{"formula": "VO2", "case": "(100) film, about 9 Å thick, with Se for the outermost O", "xc": "DFT-PBEsol", "average DOS within approximately ±0.2 eV of the Fermi level [states/eV per atom]": 0.455, "spin polarization near the Fermi level [%]": 75.66, "maximum atom-resolved spin moment [μ_B]": 1.420}
{"formula": "Cu4 O1 S1", "sg": "P-43m", "xc": "SevenNet-l3i5 (machine-learned potential)", "volume per atom [Å³/atom]": 16.2}